Calculated properties

bond-breaking step NH3* → NH2* + hydrogen adatom on molybdenum (110) with a preadsorbed NH density of 7.1 nm⁻², slab area 1.12 × 10⁻¹⁴ cm² per cell by rev-vdW-DF2 (remark: not checked against measurements; the layer rearranges into a lower form than its reference; the layer has a lower arrangement that the search missed; the search may have missed a lower arrangement of the layer) → ΔrE for separately adsorbed species -0.85 eV
bare Ru(0001) surface, reaction HBpin → B(pin)* + H* (HBpin = pinacolborane), 1.01 nm² of surface per supercell by rev-vdW-DF2//r²SCAN+rVV10 (remark: not checked against measurements) → reaction energy with the products still adsorbed, referenced to the separated reactants -1.69 eV